DFT results

When a pair made of a H interstitial and an O-on-N antisite defect in sinoite (Si$_2$N$_2$O) (charge -1, spin 1/2, about C1 symmetry, nucleus: N with 3 Si at 1.69 to 1.82 Å, 1.82 Å from the atom with the most spin) is calculated with HSE (remark: this charge is never the stable one), the smallest-magnitude principal value of the ¹⁴N hyperfine tensor is 48.8 MHz, the nitrogen-14 hyperfine interaction tensor eigenvalue with the middle absolute value is 49.2 MHz, the largest-magnitude principal value of the ¹⁴N hyperfine tensor is 61.9 MHz and the core spin-polarisation contribution to the ¹⁴N Fermi contact term is -3.33 MHz.
When Au on Si's site in beta-Si3N4 (P63/m) (charge +1, spin 1, about C1 symmetry, nucleus: N with 2 Si at 1.74 to 1.75 Å and 1 Au at 2.04 Å, 2.98 Å from the atom with the most spin) is calculated with HSE, the smallest-magnitude principal value of the ¹⁴N hyperfine tensor is 0.95 MHz, the nitrogen-14 hyperfine interaction tensor eigenvalue with the middle absolute value is 1.63 MHz, the largest-magnitude principal value of the ¹⁴N hyperfine tensor is 13.7 MHz and the core spin-polarisation contribution to the ¹⁴N Fermi contact term is -3.77 MHz.
We ran HSE on As on Al's site in wurtzite AlN (P63mc) (charge +1, spin 1/2, about Cs symmetry, nucleus: N with 1 As at 1.92 Å and 3 Al at 1.93 to 1.95 Å, 3.19 Å from the atom with the most spin) (remark: this charge is never the stable one) and found that its smallest-magnitude principal value of the ¹⁴N hyperfine tensor is 26.6 MHz, its nitrogen-14 hyperfine interaction tensor eigenvalue with the middle absolute value is 26.7 MHz, its largest-magnitude principal value of the ¹⁴N hyperfine tensor is 39.3 MHz and its core spin-polarisation contribution to the ¹⁴N Fermi contact term is -3.28 MHz.
We ran HSE on a N vacancy in gallium nitride (GaN) (charge +2, spin 1/2, about C3v symmetry, nucleus: N with 4 Ga at 1.88 to 2.00 Å, 3.3 Å from the atom with the most spin, mean of 3 alike) (remark: this charge is never the stable one) and found that its smallest-magnitude principal value of the ¹⁴N hyperfine tensor is 1.99 MHz, its nitrogen-14 hyperfine interaction tensor eigenvalue with the middle absolute value is 2.00 MHz, its largest-magnitude principal value of the ¹⁴N hyperfine tensor is 5.33 MHz and its core spin-polarisation contribution to the ¹⁴N Fermi contact term is -0.99 MHz.